Simulation summary

formula  case  functional  remark  energy change on desorption of the etch product [eV]
fluorinated m-ZrO2(-111), F areal density 18.0 × 10¹⁴ cm⁻²  reaction Zr(C2H5)3* + F* → Zr vacancy + ZrF(C2H5)3(g) at a top Zr atom (originally bonded to 6 F; already out on the surface, 6.4 Å from its lattice site), in a rebuilt form of the surface, 1.33 nm² cell  HSE06-D3(BJ)//r²SCAN+rVV10  not checked against measurements; the last uptake includes an O atom's return to its site; the surface has many rebuilt forms, and lower ones may exist; the surface is metastable, as it has a lower form  2.57
α-AlF3(01-12) at its sixfold-coordinated site  reaction Al(HCOO)2* + F* → Al vacancy + AlF(HCOO)2(g) at a top Al atom (originally bonded to 6 F), 1.92 nm² cell  HSE06-D3(BJ)//r²SCAN+rVV10  not checked against measurements; a state may be metastable  6.29
GaF3(01-12) with one added GaF3 unit  reaction Ga(HCOO)3* → Ga(HCOO)3(g) at the added Ga atom (originally bonded to 6 F), 2.01 nm² cell  r²SCAN+rVV10  not checked against measurements; a state is an ion pair, not a neutral adsorbed molecule; a state may be metastable  3.55